## substitutional Cu on the Co site at the Σ3 (112)[1$\bar{1}$0] symmetric tilt grain boundary in CoSi$_2$ (fluorite structure), Co substitutional site, 1.2 Å off the boundary plane, 1 solute/1.04 nm²
DFT (r2SCAN) results
remark: not checked against measurements
energy change on moving the solute from a substitutional site in bulk CoSi$_2$ to the segregation site: 0.11 eV

## Cl-for-Co substitution at the coincidence-site-lattice interface of CoSi$_2$(111) (Si-terminated) and TaN(0001) (WC-type, Ta-terminated), solute at the most compressed of the Co sites, 0.86 nm² of interface per solute, matching 7:12 surface unit cells, rotated 10.9°, TaN at -2.2% and -2.2% strain
DFT (r2SCAN) results
remark: not checked against measurements; an idealized interface, with no sites tried inside the TaN
energy change on moving the solute from a substitutional site in bulk CoSi$_2$ to the segregation site: 0.75 eV

## Ru substituting for Co at the coincidence interface of Si-terminated CoSi2(111) with Si-terminated 3C-SiC(111), one solute atom per 1.10 nm², matched at 9:13 surface cells, rotated by 13.9°, SiC strained by 1.5% and 1.5%
DFT (PBEsol) results
remark: not checked against measurements; an idealized interface, with no sites tried inside the SiC
solute binding energy at the most stable site relative to a substitutional site in bulk CoSi$_2$, negative if bound: -0.73 eV

## B substitution for Si at the Si-terminated CoSi$_2$(111) ∥ N-terminated wurtzite AlN(000$\bar{1}$) CSL interface, substitutional at the most loosely packed Si site, 1.10 nm² per solute, 9:13 supercell matching, rotation 13.9°, in-plane strain in AlN of 0.7% and 0.7%
DFT (r2SCAN) results
remark: not checked against measurements; an idealized interface, with no sites tried inside the AlN
energy change on moving the solute from a substitutional site in bulk CoSi$_2$ to the segregation site: 0.09 eV

## Cu substituting for Co at the coincidence interface of Si-terminated CoSi2(111) with Ru(0001), substituting on the most open Co site, one solute atom per 0.86 nm², matched at 7:13 surface cells, rotated by 5.2°, Ru strained by 2% and 2%
DFT (r2SCAN) results
remark: not checked against measurements; an idealized interface, with no sites tried inside the Ru
energy change on moving the solute from a substitutional site in bulk CoSi$_2$ to the segregation site: -0.23 eV

## atom of copper in place of silicon at the coincidence boundary between (0001)-oriented titanium and the Si-terminated (111) face of CoSi$_2$, interfacial solute density of one atom per 0.86 nm², 7:12 surface cells in coincidence at 10.9°, titanium layer strained by -2.2% and -2.2%
DFT (r2SCAN) results
remark: not checked against measurements; an idealized interface, with no sites tried inside the Ti; the partner has distorted; the host has moments that may be an artifact; the interface was relaxed in a higher electronic state
solute binding energy at the most stable site relative to a substitutional site in bulk CoSi$_2$, negative if bound: -0.31 eV